Computed values

Calculations on Bi incorporated on the S sublattice (Bi_S) (site 2 of 3) in NaP₂S₆Sc [Fdd2, No. 43] (substituted fraction x = 1/24) with RS-DDH yield a calculated maximum bandgap in the neighbourhood of the Fermi energy of 1.944 eV, a calculated HOMO-LUMO gap of 1.944 eV, a total magnetization of the cell of 1 μB and a largest single-site spin moment (m_max) of 0.393 μB.
With M05-2X, we obtain for P incorporated on the S sublattice (P_S) (site 2 of 3) in Hf₃S₈Sr₂ [C2/m, No. 12] (substituted fraction x = 1/16) a calculated maximum bandgap in the neighbourhood of the Fermi energy of 3.787 eV, a calculated HOMO-LUMO gap of 3.787 eV, a total magnetization of the cell of 1 μB and a largest single-site spin moment (m_max) of 0.363 μB.
Calculations on CaPd₁₂Sn₃ [P4/mmm, No. 123] with MACE-MPA-0 (machine-learned potential) yield a Voigt–Reuss–Hill shear modulus of 49.85 GPa, an isotropic Young's modulus in the Voigt–Reuss–Hill (VRH) scheme of 132.7 GPa, a second-order elastic constant C11 of 178.7 GPa, a second-order elastic constant C12 of 106.3 GPa, a second-order elastic constant C13 of 107.3 GPa and a second-order elastic constant C33 of 175.2 GPa.
Calculations on Al₃Ca₂Rh [P6₃/mmc, No. 194] with HSE06 (remark: doubtful: it includes the strain energy of another functional's geometry) yield a ΔEf of -0.62 eV/atom.
Calculations on the (010) surface plane of Pb₃S₄Sn [P2₁/m, No. 11] (8.3-Å-thick slab) with HSE06 yield an average nearest-neighbor distance ⟨dNN⟩ of 2.681 angstrom, a height difference between the highest and lowest nuclei in the film of 6.479 angstrom and a minimum nearest-neighbour distance of 2.611 angstrom.
Calculations on Ba5ZnIn2 [Pbam] with PBEsol yield a density of states within about 0.4 eV of the Fermi energy of 0.985 states/eV per atom, a Voigt–Reuss–Hill shear modulus of 10.84 GPa, an isotropic Young's modulus in the Voigt–Reuss–Hill (VRH) scheme of 27.34 GPa, an isotropic Poisson ratio (VRH) of 0.261, a polycrystalline P-wave velocity of 2.526 km/s and a polycrystalline transverse sound velocity of 1.436 km/s.
With HSE06, we obtain for a neutral vacancy on the Mg sublattice (V_Mg) in LaMgSn [P6₃/mmc, No. 194] (supercell size: 36 atoms, reference: pure elements) (remark: doubtful: it includes the strain energy of another functional's geometry) an E_form of 0.50 eV.
Calculations on the (100) surface plane of Hf₂N₄NbZr [I4̄m2, No. 119] (9.0-Å-thick slab) with HSE06 yield a calculated Eg of 0.00 eV.
Calculations on Zn incorporated on the Sn sublattice (Zn_Sn) in Au₃Sc₄Sn [R3̄m, No. 166] (substituted fraction x = 1/4) with PBEsol yield a density of states within about 0.4 eV of the Fermi energy of 0.853 states/eV per atom.
With HSE06, we obtain for In substituting for Tl in Ba2TlNbO6 [I4/m] (1 in 4) a calculated maximum bandgap in the neighbourhood of the Fermi energy of 3.684 eV and a calculated HOMO-LUMO gap of 3.684 eV.
Calculations on O₉ScSr₃Ti₂ [P3̄m1, No. 164] with PBEsol yield a unit-cell parameter a of 5.589 angstrom and a c of 6.856 angstrom.
With r2SCAN, we obtain for the (110) surface plane of full-Heusler Pd₂SnTi (6.8-Å-thick slab) a density of states within about 0.2 eV of the Fermi energy of 0.893 states/eV per atom.
Calculations on Ni incorporated on the Ru sublattice (Ni_Ru) in Co₅RuTa₂ [Cmmm, No. 65] (substituted fraction x = 1/4) with r2SCAN yield a density of states within about 0.4 eV of the Fermi energy of 0.885 states/eV per atom.
Calculations on Au incorporated on the In sublattice (Au_In) (site 1 of 2) in indium orthovanadate-I (substituted fraction x = 1/4) with r2SCAN yield a substitution energy E_sub of 5.99 eV.
With r2SCAN+rVV10, we obtain for FeAuZn [P4/nmm] (remark: doubtful: it includes the strain energy of another functional's geometry) a ΔEf of -0.06 eV/atom.
Calculations on a free-standing 2D crystal of CDW phase of 1T-titanium(IV) selenide (1 ML) with HSE06+D3(BJ) yield an EA of 5.16 eV.
With r2SCAN, we obtain for the (101) surface plane of Ag₂Cu₅ [I4/mmm, No. 139] (8.2-Å-thick slab) a workfunction of 4.35 eV.
With PET-OMat-S (machine-learned potential), we obtain for Sc2SbTe [P63/mmc] a ΔEf of -1.08 eV/atom.
Calculations on MgMoO₆Te [P2₁2₁2, No. 18] with r2SCAN yield a calculated minimum direct band gap of 3.412 eV.
Calculations on the (11-20) surface of MgZn2N2 [P-3m1] (6.6 Å film) with WC yield an EA of 3.50 eV.
Calculations on a thin film exposing the (100) face of F₃GeK (~14 Å thick, indexed on the ordered crystal's axes, outermost K replaced by Na) with r2SCAN yield a VBM depth below vacuum of 6.21 eV.
With optB88-vdW, we obtain for a thin film exposing the (101̄0) face of CuMg₅ (approximately 9 Å in thickness, {11-20}-oriented in the parent hexagonal frame, zinc in place of the outermost magnesium) a workfunction of 3.74 eV.
With HSE06, we obtain for a (110) film of TiRhAs (about 8 Å thick (on the ordered crystal's own axes)) an EA of 3.77 eV.
With optB88-vdW, we obtain for the (101) surface of Nb5Cr4Fe [P4/mmm] (9.0 Å film) a workfunction of 3.53 eV.